rev-vdW-DF2 gives Sc2Ge2Se5 in P-3m1 a volume of 23.5 Å³/atom.

PBEsol predicts that Li2AgPb in F-43m has a formation energy of -0.29 eV/atom.